{"formula": "Al5 As3 Ga1 P3", "sg": "P3m1, No. 156", "case": "-1% (0001) biaxial strain", "xc": "r²SCAN", "average electron effective mass [m₀]": 0.33}
{"formula": "In2 La1 O6 Sc1", "sg": "P-6m2, No. 187", "xc": "PBEsol", "average electron effective mass [m₀]": 0.26}
{"formula": "O8 Si1 Ti1 Zr2", "sg": "I-4m2, No. 119", "xc": "PBE", "average electron effective mass [m₀]": 1.61}
{"formula": "Ga2 Se1 Te1", "sg": "P-6m2, No. 187", "case": "ε = -2.4% along [11-20], all other strain components zero", "xc": "PBE+D3(BJ)", "average electron effective mass [m₀]": 0.08}
{"formula": "F6 K1 Na1 Zn2", "sg": "Fm-3m, No. 225", "case": "uniaxial [001] strain of +3%", "xc": "PW91", "average electron effective mass [m₀]": 0.46}
{"formula": "hexagonal BN", "case": "uniaxial [11-20] strain of -2%", "xc": "PBE", "average electron effective mass [m₀]": 0.53}
{"formula": "Hf2 O8 Ti1 Zr1", "sg": "Pmm2, No. 25", "xc": "LDA", "remark": "doubtful", "average electron effective mass [m₀]": 2.04}
{"formula": "Hf2 O8 Si1 Zr1", "sg": "P2, No. 3", "xc": "PBE", "average electron effective mass [m₀]": 1.27}
{"formula": "O5 Ta1 V1", "sg": "P21/m, No. 11", "case": "+3.38% [010]/[001] shear strain", "xc": "PBE", "remark": "doubtful", "average electron effective mass [m₀]": 4.65}
{"formula": "Mg1 O4 Sn3", "sg": "Cm, No. 8", "xc": "r²SCAN+rVV10", "average electron effective mass [m₀]": 0.43}
{"formula": "ZrO2", "sg": "Pca21", "case": "+1% biaxial strain in the (001) plane, other dimensions held", "xc": "PBEsol", "remark": "doubtful", "average electron effective mass [m₀]": 1.87}
{"formula": "Hf1 S8 Ti2 Zr1", "sg": "Pm, No. 6", "case": "under biaxial strain of -3.6% in the (001) plane, other dimensions fixed", "xc": "GFN1-xTB (tight binding)", "remark": "doubtful: it relaxed to a cell whose proportions differ from the given one's by over 8%", "average electron effective mass [m₀]": 4.86}
{"formula": "Cs1 F6 Rb1 Sn1", "sg": "P3m1, No. 156", "xc": "PBEsol", "average electron effective mass [m₀]": 0.65}
{"formula": "As1 Li2 Nb1 O6", "sg": "R3, No. 146", "xc": "LDA", "average electron effective mass [m₀]": 1.16}
{"formula": "Mg1 O2 Zn1", "sg": "R-3m, No. 166", "case": "uniaxial [0001] strain of +1.2%", "xc": "LDA", "average electron effective mass [m₀]": 0.26}
{"formula": "Pb4 S2 Se1 Te1", "sg": "Pm, No. 6", "xc": "r²SCAN+rVV10", "remark": "doubtful", "average electron effective mass [m₀]": 0.82}
{"formula": "Bi2 Ga1 Sb1 Te6", "case": "2D sheet, lattice parameters set to Bi2InSbTe6 values", "xc": "r²SCAN", "average electron effective mass [m₀]": 0.48}
{"formula": "S2 Se1 Zn3", "sg": "I-4m2, No. 119", "case": "-0.5% (001) biaxial strain", "xc": "GLLB-SC", "average electron effective mass [m₀]": 0.17}
{"formula": "In3 O6 Sc1", "sg": "Cm, No. 8", "xc": "mBJ", "average electron effective mass [m₀]": 0.36}
{"formula": "Al3 As2 In3 P4", "sg": "Cm, No. 8", "case": "under biaxial strain of +1.6% in the (010) plane, other dimensions fixed", "xc": "PBEsol", "average electron effective mass [m₀]": 0.10}
{"formula": "PbFCl-type BiOBr", "case": "uniaxial [100] strain of -0.75%", "xc": "optB88-vdW", "average electron effective mass [m₀]": 0.36}
{"formula": "33R-SiC", "case": "uniaxial [11-20] strain of +3%", "xc": "mBJ", "remark": "doubtful: the result may have an error that comes from the set-up or the analysis", "average electron effective mass [m₀]": 0.49, "experiment": "unstrained SiC (alpha, wurtzite, P63mc): electron mass = 0.6 m_e (300 K)"}
{"formula": "Ba1 O6 Pb1 Sn2", "sg": "P4/mmm, No. 123", "xc": "PBE", "average electron effective mass [m₀]": 0.21}
{"formula": "In2AlP2As", "sg": "P3m1", "case": "-3% biaxial strain in the (0001) plane", "xc": "AM05", "average electron effective mass [m₀]": 0.07}
{"formula": "Cs2 Mn1 Sn1 Te4", "sg": "Fddd, No. 70", "case": "ε = +3.6% along [010], all other strain components zero", "xc": "PBE", "average electron effective mass [m₀]": 0.37}
{"formula": "SrZrO3", "sg": "I4/mcm", "case": "on the lattice of BaZrO3", "xc": "PBEsol", "average electron effective mass [m₀]": 0.63}
{"formula": "Na3Li2Cl5", "sg": "C2/m", "xc": "PBE", "average electron effective mass [m₀]": 0.43}
{"formula": "wurtzite MgTe", "case": "+3% (10-10) biaxial strain", "xc": "r²SCAN+SOC", "average electron effective mass [m₀]": 0.19}
{"formula": "Si2GeO6", "sg": "C222", "case": "+2% biaxial strain in the (001) plane", "xc": "PBE", "average electron effective mass [m₀]": 0.54}
{"formula": "Ge2 Si3", "sg": "R3m, No. 160", "case": "+2% (0001) biaxial strain", "xc": "PBEsol", "remark": "doubtful: the gap is so narrow that the bands may be inverted", "average electron effective mass [m₀]": 0.32}
{"formula": "O5 Sn1 W1", "sg": "Pm, No. 6", "case": "-0.5% (001) biaxial strain", "xc": "PBE", "average electron effective mass [m₀]": 0.48}
{"formula": "Mo3 S4 Se4 W1", "sg": "Pm, No. 6", "case": "-3% (001) biaxial strain", "xc": "PBE+D3(BJ)", "remark": "doubtful", "average electron effective mass [m₀]": 0.60}